YNi$_2$B$_2$C (I4/mmm) / PBEsol / volume 11 Å³ per atom
KInO$_2$ (potassium indium oxide) (P6$_3$/mmc) / SevenNet-0 (machine-learned potential) / volume 15 Å³ per atom